DFT results

Calculations on LiTiRhPb (F4̄3m) with r²SCAN yield a direction-averaged hole mass mh (harmonic mean) of 0.842 m0, an arithmetic mean of the Voigt and Reuss shear moduli of 46.57 GPa, a polycrystalline Young's modulus (Hill) of 124.5 GPa, a C11 of 167.4 GPa and a C12 of 106.8 GPa. With r²SCAN, we obtain for CdMnSe2 (Cm) (+1.6% biaxial strain in the (001) plane, other dimensions held) (remark: doubtful) a direction-averaged hole mass mh (harmonic mean) of 0.441 m0. Calculations on AcLaTl2Te3Se (C2/m) (-1% biaxial strain in the (001) plane) with GGA-PBEsol yield a direction-averaged hole mass mh (harmonic mean) of 0.265 m0, an elastic strain energy of 1.046 meV/atom and an avg. in-plane stress (+ = tension) of -0.469 GPa. Calculations on Ba₃MoO₆ (C2/m) (applied [100]–[010] shear of +6.75%) with GGA-PBEsol yield a direction-averaged hole mass mh (harmonic mean) of 1.836 m0, an elastic strain energy of 2.305 meV/atom and a shear stress τ of 0.840 GPa. Calculations on COS (R3m) (at 1.5 GPa) with rVV10 yield a direction-averaged hole mass mh (harmonic mean) of 2.905 m0. Calculations on OsTlBr₆ (R3̄m) (uniaxially strained by +1.5% along [112̄0]) with GGA-PBEsol (remark: doubtful) yield a direction-averaged hole mass mh (harmonic mean) of 1.209 m0. With r²SCAN, we obtain for LiAlTi2O6 (Pmm2) a direction-averaged hole mass mh (harmonic mean) of 1.736 m0. Calculations on Nb₂SbO₇F (Cmmm) ((001) in-plane biaxial strain of +3%) with HSE (remark: doubtful) yield a direction-averaged hole mass mh (harmonic mean) of 2.309 m0. Calculations on CsIH₆ (R3̄m) with GGA-PBEsol yield a direction-averaged hole mass mh (harmonic mean) of 0.531 m0 and a median optical transition energy E_med of 3.535 eV. Calculations on PICl6 (P-421m) with r2SCAN+D3(BJ) (remark: doubtful) yield a direction-averaged hole mass mh (harmonic mean) of 5.893 m0. With r2SCAN+D4, we obtain for thiocarbamide (CH₄N₂S) (P2₁/c) a direction-averaged hole mass mh (harmonic mean) of 3.451 m0. With PBEsol+D3(BJ), we obtain for calcium metaborate (CaB₂O₄) (I4/m) a direction-averaged hole mass mh (harmonic mean) of 1.849 m0. Calculations on Sc₂YAlN₄ (Cm) with GGA-PBEsol (remark: doubtful: the gap is so narrow that the bands may be inverted) yield a direction-averaged hole mass mh (harmonic mean) of 0.472 m0. With GGA-PBEsol, we obtain for Cu₂CdSiSeS₃ (P1) a direction-averaged hole mass mh (harmonic mean) of 0.396 m0. Calculations on In₂BAl₅N₈ (Cm) with GGA-PBEsol (remark: doubtful) yield a direction-averaged hole mass mh (harmonic mean) of 1.096 m0. Calculations on PbInAlF₆ (P312) with r²SCAN yield a direction-averaged hole mass mh (harmonic mean) of 1.766 m0.